Computed values

According to PBEsol+SOC, La2Ru4ZnGe3 in P-4m2 has a DOS near EF (about ±0.2 eV) of 0.485 states/eV per atom.
According to GGA-PBEsol, tetragonal Lu2PdAg in No. 123 (+1% uniaxial strain along [110]) (remark: doubtful) has a DOS near EF (about ±0.2 eV) of 0.562 states/eV per atom and an average vF of 6.620 10⁵ m/s.